Computed values

At the BEEF-vdW level, MgSnS2 in P3m1, No. 156 shows a K0 of 42 GPa. According to HSE06+D3, Mg2H2O3 in P-3m1, No. 164 (under uniaxial strain of -3% in the [11-20] direction, other dimensions fixed) has a computed direct band gap of 5.966 eV, a strain energy of 6.128 meV per atom and a uniaxial normal stress (compression negative) of -7.567 GPa. According to PET-OMat-S (machine-learned potential), Ti2V3CN4 in P-6m2, No. 187 (remark: without LO-TO splitting) has a top zone-centre optical mode of 703 cm^-1. According to HISS, CaHOF in Pmn2_1, No. 31 has a computed band gap of 7.94 eV.